Computed values

glassy InGaZnO4, In atom (bonded to 5 O and 1 H; to 6 O without the defect; 2.31 Å from the defect) at an O vacancy holding one H (charge -1; as H on metal; the missing O was bonded to 1 In, 2 Ga and 1 Zn; nearest metals Ga at 1.8 Å, Ga at 2.1 Å, In at 2.3 Å, Zn at 2.4 Å and In at 3.7 Å) by HSE06 on r2SCAN geometries (remark: such values missed their lab check, which had only other elements; a learned potential made the glass; metals trap two of the electrons, and in HSE06 such forms are almost never as stable as charge +1) => ¹¹⁵In C_Q 259 MHz